{"compound": "orthorhombic Ag6 Ir1 Pd1 Ru1", "space_group": "Imm2, #44", "method": "optB88-vdW", "computed VBM–CBM gap [eV]": 0.00}
{"compound": "orthorhombic Ga6 Pd1 Ru5", "space_group": "Immm, #71", "system": "(001) surface plane, 19.1-Å-thick slab", "method": "hybrid DFT (HSE06)", "work function φ [eV]": 4.73}
{"compound": "orthorhombic Ca1 Mg1 S2", "space_group": "Cmcm, #63", "system": "(001) surface plane, 13.7-Å-thick slab", "method": "hybrid DFT (HSE06)", "ionisation energy [eV]": 5.74}
{"compound": "nine-layer rhombohedral BaRuO₃", "system": "Lu_Ru defect (site 1 of 2), substitution level 1/6", "method": "DFT (PBEsol)", "DOS within ~0.4 eV of E_F [states/eV per atom]": 0.582}
{"compound": "β-cristobalite-type GeO₂", "space_group": "I-42d, #122", "system": "(110) surface plane, 9.0-Å-thick slab", "method": "SCAN", "ionisation energy [eV]": 8.47}
{"compound": "rhombohedral Ni1 Te1", "space_group": "R3m, #160", "method": "mTASK", "DOS within ~0.2 eV of E_F [states/eV per atom]": 0.494}
{"compound": "delta-Al₃Ni₂", "space_group": "P-3m1, #164", "method": "mBEEF", "DOS within ~0.4 eV of E_F [states/eV per atom]": 0.268}
{"compound": "monoclinic Cu1 F4 Na2", "space_group": "P2₁/c, #14", "system": "(010) surface plane, 13.8-Å-thick slab", "method": "DFT (LDA)", "E_vac − E_CBM [eV]": 4.85}
{"compound": "orthorhombic Al2 Ga8 Zn1", "space_group": "Cmmm, #65", "method": "r2SCAN+rVV10", "DOS within ~0.4 eV of E_F [states/eV per atom]": 0.355}
{"compound": "triclinic Ag4 Au5 Zn4", "space_group": "P-1, #2", "method": "vdW-DF3-opt1", "remark": "doubtful", "DOS within ~0.4 eV of E_F [states/eV per atom]": 0.309}
{"compound": "tetragonal Ag1 Ba2 O6 Sb1", "space_group": "I4/m, #87", "method": "DFT (LDA)", "atomic volume [Å³/atom]": 13.9}
{"compound": "monoclinic Cd2 Hg2 S3 Se3 Zn2", "space_group": "Cm, #8", "method": "DFT (PBEsol)", "heat of formation [eV atom⁻¹]": -0.48}
{"compound": "orthorhombic Co3 Ir1 Ti2", "space_group": "Pmn2₁, #31", "method": "DFT (PBEsol)", "atomic volume [Å³/atom]": 12.3}
{"compound": "akimotoite (MgSiO3)", "space_group": "R-3", "system": "Pd substituting for Mg, 1 in 8", "method": "r2SCAN+rVV10", "net μ_spin per cell [μB]": 2, "largest local magnetic moment (spin contribution) [μB]": 1.323}
{"compound": "tetragonal Al5 Mn2 V1", "space_group": "I4/mmm, #139", "system": "neutral v_V defect, 32-site supercell, all Δμ = 0 relative to the elemental phases", "method": "DFT (PBEsol)", "formation energy E_f [eV]": 1.09}
{"compound": "triclinic K2 S3 Se5 Sn4", "space_group": "P1, #1", "method": "DFT (PBEsol)", "m_e* [m_0]": 0.62}